Computed values

At the r2SCAN level, a Zn atom (bonded to 4 O; 3.34 Å from the defect) at interstitial H (charge -1; as a hydroxyl; nearest metals Ga at 2.2 Å, Zn at 2.3 Å, Ga at 2.7 Å, Ga at 2.7 Å and In at 3.0 Å) in a-InGaZnO₄ (remark: not checked against measurements; a learned potential made the glass; metals trap two of the electrons, and in HSE06 such forms are almost never as stable as charge +1; without the cell's charged background, about 0.2 eV higher per unit of positive charge; with the core hole its sign may differ) shows an initial-state Zn 1s binding-energy shift (relative to its element's mean in the defect-free film) of 0.55 eV and an initial-state Zn 1s binding-energy shift (relative to the same atom without the defect) of 0.06 eV.